Calculations on K2AuTlO in P2_1/m with r2SCAN+rVV10 yield a theoretical energy gap of 0.32 eV.

Calculations on Zr(SeO4)2 in Pnma with r2SCAN meta-GGA yield a m_e* along b of 0.64 mₑ, an electron effective mass along the a axis of 0.68 mₑ and an electron mass parallel to the c-axis of 1.8 mₑ.